Computed values

We ran GGA-PBEsol on NbV3O8 [C2/m] and found that its density of states within about 0.4 eV of the Fermi energy is 0.520 states/eV per atom, its near-E_F spin polarization is 83.43 % and its largest on-site spin moment is 1.293 μ_B.

We ran LDA on InAl5N5Sb [P3m1] and found that its density of states within about 0.4 eV of the Fermi energy is 0.129 states/eV per atom.